Compound; Symmetry; Case; Method; Remark; Density of states within about 0.4 eV of the Fermi energy [states/eV per atom]
Ti3HfSi2Ge2; Pm; -; revTPSS; doubtful: the average over energy may be far from the value at the Fermi level itself, and can even change the other way; 0.459
Mo2W2Se3Te5; Pm; point defect Sb_Te (site 3 of 5), doped with 20% antimony; vdW-DF; -; 0.390